DFT results

BaBe2Cl6 [No. 2]; r2SCAN+rVV10; average volume per atom 23.4 Å³/atom
Hg2AsI [No. 51]; r2SCAN+D4; conduction-band density of states effective mass 0.10 m_e; minimum CB to CB+1 separation ΔE_min around the CBM 0.87 eV; m*_e along the lightest axis 0.05 m_e; effective electron mass m_n* in the direction of largest mass 0.18 m_e; vertical energy gap from the conduction band edge to the next band up 0.98 eV; hole density-of-states effective mass 2.67 m_e
LN-type zinc metastannate; hybrid DFT (HSE06); computed minimum direct band gap 3.19 eV; vs measured: band gap 3.4 eV
Zr5SiBi3 [No. 193]; PBEsol, quasi-harmonic to first order; average linear thermal expansion coefficient at room temperature (PBEsol) 10.3 10⁻⁶/K; linear thermal expansivity α averaged from 300 K to 1000 K using the PBEsol functional 10.8 10⁻⁶/K; thermodynamic Gruneisen parameter γ_th from PBEsol at room temperature 1.85; PBEsol thermal pressure coefficient at room temperature 3.42 MPa/K